Relaxed structures from a DFT study of the etch step (*Si)3CH + CF3(g) → (*Si)3C• + CHF3(g) (CF3• taking H) on 4H-SiC(000-1), with one H on each top C atom

They can include metastable forms, forms that only their symmetry keeps from distorting, and reference structures, such as a clean host or a free molecule. Many lattices were held, and may come from another functional. Learned potentials proposed many of the starting structures, and made any amorphous part.

A slab (49 C, 3 F, 24 H and 48 Si atoms, net moment 1 μB), relaxed in r2SCAN+rVV10 with the first 36 atoms held:
124
Lattice="10.6518 0 0 -5.3259 9.2248 0 0 0 27.5" pbc="T T F"
H 0 0 6
H 5.326 0 6
H 2.663 1.537 6
H 7.989 1.537 6
H 0 3.075 6
H 5.326 3.075 6
H -2.663 4.612 6
H 2.663 4.612 6
H 0 6.15 6
H 5.326 6.15 6
H -2.663 7.687 6
H 2.663 7.687 6
Si 0 0 7.491
Si 5.326 0 7.491
Si 2.663 1.537 7.491
Si 7.989 1.537 7.491
Si 0 3.075 7.491
Si 5.326 3.075 7.491
Si -2.663 4.612 7.491
Si 2.663 4.612 7.491
Si 0 6.15 7.491
Si 5.326 6.15 7.491
Si -2.663 7.687 7.491
Si 2.663 7.687 7.491
C 3.551 0 8.114
C 8.877 0 8.114
C 0.888 1.537 8.114
C 6.214 1.537 8.114
C -1.775 3.075 8.114
C 3.551 3.075 8.114
C 0.888 4.612 8.114
C 6.213 4.612 8.114
C -1.775 6.15 8.114
C 3.551 6.15 8.114
C -4.438 7.687 8.114
C 0.888 7.687 8.114
Si 3.551 0 10.005
Si 8.877 0 10.005
Si 0.888 1.537 10.005
Si 6.213 1.537 10.005
Si -1.775 3.075 10.005
Si 3.55 3.075 10.005
Si 0.888 4.612 10.005
Si 6.213 4.612 10.005
Si -1.775 6.15 10.005
Si 3.55 6.15 10.005
Si -4.438 7.688 10.005
Si 0.888 7.688 10.005
C 0 0 10.64
C 5.326 0 10.639
C 2.663 1.538 10.639
C 7.989 1.537 10.639
C 0 3.075 10.639
C 5.326 3.075 10.639
C -2.663 4.612 10.638
C 2.663 4.612 10.64
C 5.326 6.15 10.639
C 0 6.15 10.639
C -2.663 7.688 10.639
C 2.663 7.687 10.639
Si 0 0 12.523
Si 5.326 0 12.523
Si 2.663 1.538 12.523
Si 7.989 1.537 12.522
Si 0 3.075 12.522
Si 5.325 3.075 12.522
Si -2.663 4.612 12.521
Si 2.663 4.613 12.523
Si 0 6.15 12.522
Si 5.325 6.15 12.522
Si -2.663 7.688 12.522
Si 2.663 7.687 12.523
C -0.887 4.613 13.15
C -3.551 6.151 13.15
C 1.775 0 13.153
C 7.101 0 13.154
C -0.888 1.538 13.154
C 4.438 1.538 13.154
C 1.775 3.075 13.154
C 7.101 3.074 13.15
C 4.438 4.612 13.153
C 1.775 6.15 13.154
C -0.888 7.687 13.153
C 4.438 7.687 13.153
Si 1.775 0.001 15.045
Si 7.101 0 15.045
Si -0.888 1.538 15.045
Si 4.438 1.538 15.045
Si 1.775 3.075 15.045
Si 7.1 3.073 15.04
Si -0.886 4.613 15.039
Si 4.438 4.613 15.045
Si -3.552 6.153 15.039
Si 1.775 6.15 15.045
Si -0.888 7.688 15.045
Si 4.438 7.688 15.045
C 0 0 15.641
C 5.326 0 15.641
C 2.663 1.538 15.641
C 7.989 1.539 15.641
C -0.001 3.076 15.641
C 5.327 3.075 15.64
C -2.663 4.613 15.623
C 2.663 4.613 15.641
C -0.001 6.149 15.64
C 5.326 6.15 15.64
C -2.663 7.687 15.64
C 2.663 7.688 15.641
H 0 0 16.744
H 5.326 0 16.744
H 2.663 1.538 16.744
H 7.985 1.54 16.745
H 0 3.079 16.745
H 5.33 3.074 16.744
H -2.658 4.611 16.73
H 2.663 4.613 16.744
H -0.001 6.146 16.744
H 5.33 6.151 16.743
H -2.665 7.684 16.743
H 2.663 7.688 16.744
C -2.392 4.223 18.973
F 7.614 3.104 19.256
F -1.134 4.159 19.377
F -3.006 5.271 19.497

A slab (49 C, 3 F, 24 H and 48 Si atoms, net moment 1 μB), relaxed in r2SCAN+rVV10 with the first 36 atoms held:
124
Lattice="10.6518 0 0 -5.3259 9.2248 0 0 0 27.5" pbc="T T F"
H 0 0 6
H 5.326 0 6
H 2.663 1.537 6
H 7.989 1.537 6
H 0 3.075 6
H 5.326 3.075 6
H -2.663 4.612 6
H 2.663 4.612 6
H 0 6.15 6
H 5.326 6.15 6
H -2.663 7.687 6
H 2.663 7.687 6
Si 0 0 7.491
Si 5.326 0 7.491
Si 2.663 1.537 7.491
Si 7.989 1.537 7.491
Si 0 3.075 7.491
Si 5.326 3.075 7.491
Si -2.663 4.612 7.491
Si 2.663 4.612 7.491
Si 0 6.15 7.491
Si 5.326 6.15 7.491
Si -2.663 7.687 7.491
Si 2.663 7.687 7.491
C 3.551 0 8.114
C 8.877 0 8.114
C 0.888 1.537 8.114
C 6.214 1.537 8.114
C -1.775 3.075 8.114
C 3.551 3.075 8.114
C 0.888 4.612 8.114
C 6.213 4.612 8.114
C -1.775 6.15 8.114
C 3.551 6.15 8.114
C -4.438 7.687 8.114
C 0.888 7.687 8.114
Si 3.551 0 10.005
Si 0.888 1.536 10.005
Si 6.213 1.537 10.005
Si -1.776 3.075 10.006
Si 3.55 3.075 10.005
Si 0.888 4.612 10.005
Si 6.215 4.612 10.006
Si -1.776 6.149 10.006
Si 3.55 6.149 10.005
Si -4.438 7.687 10.006
Si 0.888 7.688 10.005
Si 3.551 9.224 10.005
C 0 -0.001 10.64
C 5.326 0 10.64
C 2.663 1.537 10.639
C 7.989 1.536 10.637
C 0.001 3.074 10.637
C 5.325 3.075 10.637
C -2.663 4.612 10.643
C 2.663 4.612 10.64
C 5.325 6.149 10.638
C 0.001 6.151 10.637
C -2.662 7.688 10.638
C 2.663 7.687 10.639
Si 0 -0.001 12.525
Si 5.326 -0.001 12.525
Si 2.663 1.537 12.524
Si 7.989 1.533 12.521
Si 0.003 3.072 12.521
Si 5.322 3.073 12.521
Si -2.663 4.612 12.531
Si 2.663 4.612 12.525
Si 0.003 6.152 12.521
Si 5.322 6.151 12.521
Si -2.662 7.691 12.521
Si 2.663 7.687 12.524
C 7.097 3.066 13.143
C -0.879 4.612 13.143
C -3.555 6.157 13.145
C 1.775 0.001 13.155
C -0.888 1.538 13.155
C 4.437 1.536 13.154
C 1.776 3.074 13.154
C 4.439 4.612 13.155
C 1.777 6.15 13.154
C -0.888 7.686 13.155
C 4.437 7.687 13.155
C 1.775 9.223 13.154
Si 1.775 0.001 15.047
Si -0.888 1.537 15.048
Si 4.437 1.535 15.047
Si 1.778 3.073 15.047
Si 7.092 3.058 15.044
Si -0.869 4.612 15.045
Si 4.439 4.612 15.049
Si 1.778 6.15 15.047
Si -3.56 6.165 15.048
Si -0.888 7.686 15.048
Si 4.437 7.688 15.047
Si 1.775 9.222 15.047
C -2.663 4.611 15.473
C 0 0 15.642
C 2.663 1.537 15.642
C 7.989 1.534 15.647
C 0.003 3.072 15.647
C 5.323 3.073 15.647
C 2.663 4.612 15.642
C 0.003 6.151 15.647
C 5.323 6.15 15.648
C -2.663 7.69 15.647
C 2.663 7.687 15.642
C 0 9.223 15.641
H 2.663 1.537 16.745
H 7.984 1.529 16.75
H 0.01 3.073 16.75
H 5.322 3.067 16.75
H 2.661 4.612 16.745
H 0.008 6.15 16.75
H 2.663 7.686 16.745
H -5.325 9.223 16.745
H -0.001 9.223 16.744
H 5.322 6.155 16.751
H -2.666 7.693 16.75
H 8.057 4.472 17.61
C 7.996 4.545 18.706
F 7.342 5.662 19.066
F 7.34 3.493 19.222
F -1.431 4.583 19.255

A slab (49 C, 3 F, 24 H and 48 Si atoms, net moment 1 μB), relaxed in r2SCAN+rVV10 with the first 36 atoms held:
124
Lattice="10.6518 0 0 -5.3259 9.2248 0 0 0 27.5" pbc="T T F"
H 0 0 6
H 5.326 0 6
H 2.663 1.537 6
H 7.989 1.537 6
H 0 3.075 6
H 5.326 3.075 6
H -2.663 4.612 6
H 2.663 4.612 6
H 0 6.15 6
H 5.326 6.15 6
H -2.663 7.687 6
H 2.663 7.687 6
Si 0 0 7.491
Si 5.326 0 7.491
Si 2.663 1.537 7.491
Si 7.989 1.537 7.491
Si 0 3.075 7.491
Si 5.326 3.075 7.491
Si -2.663 4.612 7.491
Si 2.663 4.612 7.491
Si 0 6.15 7.491
Si 5.326 6.15 7.491
Si -2.663 7.687 7.491
Si 2.663 7.687 7.491
C 3.551 0 8.114
C 8.877 0 8.114
C 0.888 1.537 8.114
C 6.214 1.537 8.114
C -1.775 3.075 8.114
C 3.551 3.075 8.114
C 0.888 4.612 8.114
C 6.213 4.612 8.114
C -1.775 6.15 8.114
C 3.551 6.15 8.114
C -4.438 7.687 8.114
C 0.888 7.687 8.114
Si 3.551 0 10.005
Si 8.877 0 10.005
Si 0.888 1.537 10.005
Si 6.214 1.537 10.005
Si -1.775 3.075 10.005
Si 3.551 3.075 10.005
Si 0.888 4.612 10.005
Si 6.214 4.612 10.005
Si -1.775 6.15 10.005
Si 3.551 6.15 10.005
Si -4.438 7.687 10.005
Si 0.888 7.687 10.005
C 0 0 10.639
C 5.326 0 10.639
C 2.663 1.537 10.639
C 7.989 1.537 10.639
C 0 3.075 10.639
C 5.326 3.075 10.638
C -2.663 4.612 10.639
C 2.663 4.612 10.639
C 0 6.15 10.639
C 5.326 6.15 10.639
C -2.663 7.687 10.639
C 2.663 7.687 10.639
Si 0 0 12.521
Si 5.326 0 12.522
Si 2.663 1.538 12.522
Si 7.989 1.537 12.522
Si 0 3.075 12.522
Si 5.326 3.075 12.521
Si -2.663 4.612 12.522
Si 2.662 4.612 12.522
Si 0 6.15 12.522
Si 5.326 6.15 12.522
Si -2.663 7.687 12.522
Si 2.663 7.687 12.522
C 1.775 0 13.152
C 7.101 0 13.152
C -0.888 1.537 13.153
C 4.438 1.537 13.153
C 1.775 3.075 13.153
C 7.101 3.075 13.151
C -0.887 4.612 13.152
C 4.438 4.612 13.151
C -3.551 6.15 13.155
C 1.775 6.15 13.153
C -0.887 7.687 13.151
C 4.438 7.688 13.152
Si 1.774 0.002 15.041
Si 7.101 0 15.043
Si -0.888 1.537 15.044
Si 4.438 1.537 15.044
Si 1.775 3.075 15.043
Si 7.1 3.073 15.041
Si -0.886 4.612 15.042
Si 4.437 4.611 15.041
Si -3.551 6.15 15.047
Si 1.775 6.15 15.044
Si -0.886 7.688 15.041
Si 4.437 7.689 15.042
C 0 0 15.64
C 5.326 0 15.639
C 2.663 1.537 15.639
C 7.989 1.537 15.639
C 0 3.075 15.639
C 5.326 3.075 15.639
C -2.662 4.61 15.637
C 2.663 4.612 15.639
C -0.001 6.15 15.64
C 5.323 6.149 15.636
C -2.662 7.689 15.636
C 2.663 7.687 15.64
H 2.662 1.537 16.742
H 7.988 1.539 16.742
H 0 3.076 16.742
H 5.327 3.077 16.742
H 2.664 4.611 16.743
H 7.995 4.598 16.74
H 5.309 6.148 16.739
H -0.004 6.15 16.743
H -2.653 7.704 16.739
H 2.664 7.688 16.743
H -5.325 9.223 16.743
H 0 9.223 16.742
C -3.551 6.153 18.763
F 6.434 7.238 19.118
F 6.483 5.058 19.174
F -2.305 6.192 19.205

A slab (49 C, 3 F, 24 H and 48 Si atoms, net moment 1 μB), relaxed in r2SCAN+rVV10 with the first 36 atoms held:
124
Lattice="10.6518 0 0 -5.3259 9.2248 0 0 0 27.5" pbc="T T F"
H 0 0 6
H 5.326 0 6
H 2.663 1.537 6
H 7.989 1.537 6
H 0 3.075 6
H 5.326 3.075 6
H -2.663 4.612 6
H 2.663 4.612 6
H 0 6.15 6
H 5.326 6.15 6
H -2.663 7.687 6
H 2.663 7.687 6
Si 0 0 7.491
Si 5.326 0 7.491
Si 2.663 1.537 7.491
Si 7.989 1.537 7.491
Si 0 3.075 7.491
Si 5.326 3.075 7.491
Si -2.663 4.612 7.491
Si 2.663 4.612 7.491
Si 0 6.15 7.491
Si 5.326 6.15 7.491
Si -2.663 7.687 7.491
Si 2.663 7.687 7.491
C 3.551 0 8.114
C 8.877 0 8.114
C 0.888 1.537 8.114
C 6.214 1.537 8.114
C -1.775 3.075 8.114
C 3.551 3.075 8.114
C 0.888 4.612 8.114
C 6.213 4.612 8.114
C -1.775 6.15 8.114
C 3.551 6.15 8.114
C -4.438 7.687 8.114
C 0.888 7.687 8.114
Si 3.551 0 10.005
Si 8.877 0 10.005
Si 0.888 1.537 10.005
Si 6.214 1.537 10.005
Si -1.775 3.075 10.005
Si 3.551 3.075 10.005
Si 0.888 4.612 10.005
Si 6.214 4.612 10.005
Si -1.775 6.149 10.005
Si 3.551 6.149 10.005
Si -4.438 7.687 10.005
Si 0.888 7.687 10.005
C 0 0 10.639
C 5.326 0 10.639
C 2.663 1.537 10.639
C 7.989 1.537 10.639
C 0 3.075 10.639
C 5.326 3.075 10.639
C -2.663 4.612 10.639
C 2.663 4.612 10.639
C 0 6.15 10.639
C 5.326 6.15 10.639
C -2.663 7.687 10.639
C 2.663 7.687 10.639
Si 0 0 12.522
Si 5.326 0 12.522
Si 2.663 1.537 12.522
Si 7.989 1.537 12.522
Si 0 3.074 12.522
Si 5.326 3.074 12.522
Si -2.663 4.612 12.523
Si 2.663 4.612 12.522
Si 0 6.15 12.522
Si 5.326 6.15 12.523
Si -2.663 7.687 12.523
Si 2.663 7.687 12.522
C 1.775 0 13.152
C 7.101 0 13.153
C -0.888 1.537 13.153
C 4.438 1.537 13.153
C 1.775 3.075 13.153
C 7.101 3.074 13.152
C -0.887 4.612 13.152
C 4.438 4.612 13.152
C -3.551 6.15 13.156
C 1.775 6.149 13.153
C -0.887 7.687 13.152
C 4.438 7.687 13.152
Si 1.775 0.001 15.043
Si 7.101 0 15.044
Si -0.888 1.537 15.044
Si 4.438 1.537 15.045
Si 1.775 3.075 15.044
Si 7.101 3.073 15.042
Si -0.886 4.612 15.042
Si 4.437 4.611 15.042
Si -3.551 6.15 15.048
Si 1.775 6.15 15.045
Si -0.886 7.687 15.043
Si 4.437 7.689 15.042
C 0 -0.001 15.64
C 5.326 0 15.641
C 2.663 1.537 15.64
C 7.989 1.537 15.64
C 0 3.075 15.64
C 5.326 3.075 15.64
C -2.661 4.61 15.637
C 2.663 4.612 15.64
C 0 6.149 15.64
C 5.323 6.15 15.637
C -2.662 7.689 15.639
C 2.663 7.687 15.64
H 2.662 1.536 16.743
H 7.988 1.538 16.743
H 0 3.076 16.743
H 5.328 3.077 16.744
H -2.652 4.595 16.74
H 2.664 4.612 16.744
H -0.003 6.149 16.743
H 5.306 6.15 16.74
H -2.654 7.702 16.742
H 2.665 7.688 16.743
H -5.325 9.222 16.744
H 0 9.223 16.744
C 7.066 6.099 18.758
F 6.469 4.983 19.142
F -2.33 6.134 19.171
F 6.399 7.163 19.171

A slab (49 C, 3 F, 24 H and 48 Si atoms, net moment 1 μB), relaxed in r2SCAN+rVV10 with the first 36 atoms held:
124
Lattice="10.6518 0 0 -5.3259 9.2248 0 0 0 27.5" pbc="T T F"
H 0 0 6
H 5.326 0 6
H 2.663 1.537 6
H 7.989 1.537 6
H 0 3.075 6
H 5.326 3.075 6
H -2.663 4.612 6
H 2.663 4.612 6
H 0 6.15 6
H 5.326 6.15 6
H -2.663 7.687 6
H 2.663 7.687 6
Si 0 0 7.491
Si 5.326 0 7.491
Si 2.663 1.537 7.491
Si 7.989 1.537 7.491
Si 0 3.075 7.491
Si 5.326 3.075 7.491
Si -2.663 4.612 7.491
Si 2.663 4.612 7.491
Si 0 6.15 7.491
Si 5.326 6.15 7.491
Si -2.663 7.687 7.491
Si 2.663 7.687 7.491
C 3.551 0 8.114
C 8.877 0 8.114
C 0.888 1.537 8.114
C 6.214 1.537 8.114
C -1.775 3.075 8.114
C 3.551 3.075 8.114
C 0.888 4.612 8.114
C 6.213 4.612 8.114
C -1.775 6.15 8.114
C 3.551 6.15 8.114
C -4.438 7.687 8.114
C 0.888 7.687 8.114
Si 3.551 0 10.005
Si 8.877 0 10.005
Si 0.888 1.537 10.005
Si 6.214 1.537 10.005
Si -1.775 3.075 10.005
Si 3.551 3.075 10.005
Si 0.888 4.612 10.005
Si 6.214 4.612 10.005
Si -1.775 6.15 10.005
Si 3.551 6.15 10.005
Si -4.438 7.687 10.005
Si 0.888 7.687 10.005
C 0 0 10.639
C 5.326 0 10.639
C 2.663 1.538 10.639
C 7.989 1.537 10.639
C 0 3.075 10.639
C 5.326 3.075 10.639
C -2.663 4.612 10.639
C 2.663 4.612 10.639
C 0 6.15 10.639
C 5.326 6.15 10.639
C -2.663 7.687 10.639
C 2.663 7.687 10.639
Si 0 0 12.522
Si 5.327 0 12.522
Si 2.663 1.538 12.522
Si 7.989 1.537 12.522
Si 0.001 3.075 12.522
Si 5.326 3.075 12.522
Si -2.663 4.613 12.522
Si 2.663 4.612 12.522
Si 0.001 6.15 12.522
Si 5.326 6.15 12.523
Si -2.663 7.687 12.522
Si 2.663 7.687 12.522
C 1.775 0 13.151
C 7.102 0 13.153
C -0.887 1.537 13.153
C 4.439 1.537 13.153
C 1.776 3.075 13.153
C 7.102 3.075 13.152
C -0.887 4.612 13.152
C 4.438 4.612 13.152
C -3.55 6.15 13.154
C 1.776 6.15 13.154
C -0.887 7.687 13.152
C 4.439 7.688 13.152
Si 1.775 0.002 15.041
Si 7.102 0 15.043
Si -0.887 1.537 15.044
Si 4.439 1.538 15.044
Si 1.776 3.075 15.044
Si 7.101 3.074 15.043
Si -0.886 4.612 15.042
Si 4.438 4.612 15.043
Si -3.551 6.15 15.046
Si 1.776 6.15 15.045
Si -0.886 7.688 15.042
Si 4.438 7.688 15.042
C 0.001 0 15.64
C 5.326 0 15.64
C 2.663 1.537 15.64
C 7.989 1.537 15.639
C 0.001 3.075 15.64
C 5.327 3.075 15.64
C -2.661 4.611 15.638
C 2.664 4.612 15.641
C 0 6.15 15.64
C 5.325 6.15 15.637
C -2.662 7.689 15.636
C 2.663 7.688 15.64
H 2.662 1.536 16.743
H 7.988 1.536 16.742
H 0.001 3.076 16.743
H 5.327 3.077 16.743
H -2.656 4.599 16.741
H 2.668 4.613 16.745
H -0.003 6.149 16.744
H 5.319 6.149 16.74
H -2.659 7.702 16.739
H 2.666 7.688 16.743
H -5.325 9.223 16.743
H 0.001 9.223 16.743
C -3.541 6.224 18.841
F 6.472 5.135 19.235
F -2.279 6.202 19.235
F -4.153 7.317 19.265
